DFT results

BiSbSeTe2, sheet / r2SCAN (remark: doubtful) / ionisation energy 5.78 eV